Computed values

According to LDA + Kubo-Greenwood on PBEsol geometries, random substitution of molybdenum by germanium in molybdenum (Mo) (space group Im-3m) (concentration of 12.0 per 100 host sites, no thermal vibrations, isotropic average) has a ρ_res of 88.7 μΩ·cm and a ρ_res/c (c = defect concentration) of 7.4 μΩ cm per % of sites. According to LDA + Kubo-Greenwood on PBEsol geometries, randomly placed Ti atoms on Al sites in NiAl (space group Pm-3m) (6.1 per 100 lattice sites, or 12% of the Al sites, atoms at rest, averaged over directions) has a ρ_res of 43.2 μΩ·cm and a ρ_res/c (c = defect concentration) of 7.0 μΩ cm per % of sites. At the PBEsol + Kubo-Greenwood level, random substitution of cobalt by silver in cobalt disilicide (CoSi2) (space group Fm-3m) (mean over directions with stationary atoms, defect-to-lattice-site ratio 2.9:100, or 9% of the cobalt positions) (remark: the extrapolation to zero broadening is over 20% unsure) shows a ρ_res of 8.8 μΩ·cm and a ρ_res/c (c = defect concentration) of 3.0 μΩ cm per % of sites. According to r2SCAN + Kubo-Greenwood on PBEsol geometries, random substitution of tungsten by chromium in wolfram (W) (space group Im-3m) (concentration of 6.0 per 100 host sites, no thermal vibrations, isotropic average) (remark: the extrapolation to zero broadening is over 20% unsure; spin-orbit coupling, which is left out, would probably raise it) has a ρ_res of 2.0 μΩ·cm and a ρ_res/c (c = defect concentration) of 0.33 μΩ cm per % of sites. At the PBEsol + Kubo-Greenwood level, random substitution of iridium by niobium in iridium (Ir) (space group Fm-3m) (concentration of 12.0 per 100 host sites, no thermal vibrations, isotropic average) (remark: spin-orbit coupling, which is left out, would probably raise it) shows a ρ_res of 33.7 μΩ·cm and a ρ_res/c (c = defect concentration) of 2.8 μΩ cm per % of sites. According to PBEsol + Kubo-Greenwood, randomly placed Zn atoms on Ta sites in Ta (space group Im-3m) (6.0 per 100 lattice sites, atoms at rest, averaged over directions) has a ρ_res of 29.4 μΩ·cm and a ρ_res/c (c = defect concentration) of 4.9 μΩ cm per % of sites. According to PBEsol + Kubo-Greenwood, randomly placed Al atoms on La sites in Al2La (space group Fd-3m) (5.9 per 100 lattice sites, or 18% of the La sites, atoms at rest, averaged over directions) has a ρ_res of 91.7 μΩ·cm and a ρ_res/c (c = defect concentration) of 16 μΩ cm per % of sites. According to r2SCAN + Kubo-Greenwood on PBEsol geometries, random substitution of ruthenium by magnesium in elemental ruthenium (Ru) (space group P6_3/mmc) (concentration of 12.0 per 100 host sites, no thermal vibrations, isotropic average) has a ρ_res of 66.0 μΩ·cm and a ρ_res/c (c = defect concentration) of 5.5 μΩ cm per % of sites. At the r2SCAN + Kubo-Greenwood on PBEsol geometries level, Ru54Al36O10 in the amorphous state (static configuration from a melt quench) (remark: this method missed its lab check on glasses; its elements have begun to separate, so it may depend on the cell's size; a learned potential made the glass) shows an electrical resistivity in the T → 0 limit of 209 μΩ·cm. At the PBEsol + Kubo-Greenwood level, random substitution of copper by rhenium in copper dialuminide (CuAl2) (space group I4/mcm) (mean over directions with stationary atoms, defect-to-lattice-site ratio 2.9:100, or 9% of the copper positions) shows a ρ_res of 33.9 μΩ·cm and a ρ_res/c (c = defect concentration) of 12 μΩ cm per % of sites. According to LDA + Kubo-Greenwood on PBEsol geometries, randomly placed Zr atoms on Si sites in Zr2Si (space group I4/mcm) (6.2 per 100 lattice sites, or 19% of the Si sites, atoms at rest, averaged over directions) has a ρ_res of 173 μΩ·cm and a ρ_res/c (c = defect concentration) of 28 μΩ cm per % of sites. At the PBEsol + Kubo-Greenwood level, Ni54Al36O10 in the amorphous state (static configuration from a melt quench) (remark: the same calculation in r2SCAN missed its lab check on glasses; its elements have begun to separate, so it may depend on the cell's size; a learned potential made the glass) shows an electrical resistivity in the T → 0 limit of 121 μΩ·cm. According to PBEsol + Kubo-Greenwood, randomly placed Nb atoms on Ti sites in TiSi2 (space group Fddd) (6.2 per 100 lattice sites, or 19% of the Ti sites, atoms at rest, averaged over directions) (remark: the extrapolation to zero broadening is over 20% unsure) has a ρ_res of 10.8 μΩ·cm and a ρ_res/c (c = defect concentration) of 1.7 μΩ cm per % of sites. According to PBEsol + Kubo-Greenwood, W48B12N40 in the amorphous state (static configuration from a melt quench) (remark: the same calculation in r2SCAN missed its lab check on glasses; some light atoms bonded to each other; not fully relaxed; a learned potential made the glass) has an electrical resistivity in the T → 0 limit of 256 μΩ·cm. According to LDA + Kubo-Greenwood on PBEsol geometries, O atoms randomly occupying interstitial sites in cobalt monosilicide (CoSi) (space group P2_13) (concentration of 3.1 per 100 lattice sites, magnetic moments initialized parallel, no lattice vibrations, isotropic average, spin-up and spin-down channels conducting in parallel) (remark: not checked against measurements; spin mixing could raise it; unreliable and perhaps mostly an artifact, as the method gives even the perfect crystal a sizable resistivity; the host has few or slow carriers, so it may be off severalfold) has a ρ_res of 502 μΩ·cm and a ρ_res/c (c = defect concentration) of 160 μΩ cm per % of sites. At the r2SCAN + Kubo-Greenwood on PBEsol geometries level, random substitution of silicon by molybdenum in moly disilicide (MoSi2) (space group I4/mmm) (12.2 defects per 100 total sites or 18% of Si sites, initial moments parallel, no phonons, isotropic average, spin-up and spin-down conductivities summed) (remark: the true value may be far higher, owing to localization; the host has few or slow carriers, so it may be off severalfold; run without spin, though such a defect may be magnetic; a cell changed shape, which a film might not allow; this functional tends to overestimate metals' moments; relaxed without spin) shows a ρ_res of 345 μΩ·cm and a ρ_res/c (c = defect concentration) of 28 μΩ cm per % of sites. At the PBEsol + Kubo-Greenwood level, random substitution of copper by zirconium in copper (Cu) (space group Fm-3m) (concentration of 2.9 per 100 host sites, no thermal vibrations, isotropic average) shows a ρ_res of 30.0 μΩ·cm and a ρ_res/c (c = defect concentration) of 10 μΩ cm per % of sites. According to LDA + Kubo-Greenwood on PBEsol geometries, random substitution of aluminum by phosphorus in ruthenium monoaluminide (RuAl) (space group Pm-3m) (mean over directions with stationary atoms, defect-to-lattice-site ratio 11.8:100, or 24% of the aluminum positions) has a ρ_res of 20.2 μΩ·cm and a ρ_res/c (c = defect concentration) of 1.7 μΩ cm per % of sites. At the LDA + Kubo-Greenwood on PBEsol geometries level, random substitution of scandium by aluminum in Sc2Al (space group P6_3/mmc) (mean over directions with stationary atoms, defect-to-lattice-site ratio 5.9:100, or 9% of the scandium positions) shows a ρ_res of 135 μΩ·cm and a ρ_res/c (c = defect concentration) of 23 μΩ cm per % of sites. At the r2SCAN + Kubo-Greenwood on PBEsol geometries level, randomly placed In atoms on Al sites in Al3Sc (space group Pm-3m) (25.0 per 100 lattice sites, or 33% of the Al sites, atoms at rest, averaged over directions) (remark: over 15% unsure, as the sampled cells differ) shows a ρ_res of 12.7 μΩ·cm and a ρ_res/c (c = defect concentration) of 0.51 μΩ cm per % of sites. At the LDA + Kubo-Greenwood on PBEsol geometries level, antisite mixing between the sublattices of platinum dialuminide (PtAl2) (space group Fm-3m) (degree of long-range order η = 0.00, 1 for perfect order, 0 for a random alloy, no lattice vibrations, isotropic average) (remark: not checked against measurements; the lattice partly rebuilt itself on relaxing; a cell changed shape, which a film might not allow) shows a ρ_res of 144 μΩ·cm. According to PBEsol + Kubo-Greenwood, Ru65Zr35 in the amorphous state (static configuration from a melt quench) (remark: the same calculation in r2SCAN missed its lab check on glasses; a learned potential made the glass) has an electrical resistivity in the T → 0 limit of 128 μΩ·cm. At the LDA + Kubo-Greenwood on PBEsol geometries level, randomly placed F atoms on Ni sites in Ni2Si (space group Pnma) (6.2 per 100 lattice sites, or 9% of the Ni sites, atoms at rest, averaged over directions) (remark: many defects may have changed form on relaxing) shows a ρ_res of 115 μΩ·cm and a ρ_res/c (c = defect concentration) of 18 μΩ cm per % of sites. According to PBEsol + Kubo-Greenwood, random substitution of nickel by niobium in nickel monosilicide (NiSi) (space group Pnma) (mean over directions with stationary atoms, defect-to-lattice-site ratio 3.1:100, or 6% of the nickel positions) has a ρ_res of 94.9 μΩ·cm and a ρ_res/c (c = defect concentration) of 30 μΩ cm per % of sites.